Calculated properties

When the (100) surface of HgP2 (space group Pna21) (14.7 Å film) is calculated with GAM, the VBM depth below vacuum is 4.74 eV. When the (010) face of F6 Lu1 Rb3 (space group C2/m) (thickness t = 13.1 Å) is calculated with GGA-PBEsol, the VBM depth below vacuum is 6.56 eV. We ran HISS+SOC on the (100) face of Na2 O4 P1 Tl1 (space group I-42m) (thickness t = 11.2 Å) and found that its VBM depth below vacuum is 6.86 eV. We ran HISS on the (001) face of Mn1 O5 Se2 (space group C2/c) (thickness t = 12.7 Å) and found that its VBM depth below vacuum is 6.97 eV.